Computed values

* CaYCo₂Ga [Imm2, orthorhombic]: PBEsol (remark: without LO-TO splitting) highest phonon wavenumber at q = 0 (without LO–TO splitting) 225 cm^-1
* BaSrLaNbO₆ [Cm, monoclinic]: SevenNet-0 (machine-learned potential) (remark: without LO-TO splitting) highest phonon wavenumber at q = 0 (without LO–TO splitting) 712 cm^-1